1. NiRu2Cu2Al5 [Cm]: r2SCAN average bond length from Ru to its 10 closest atoms 2.581 Å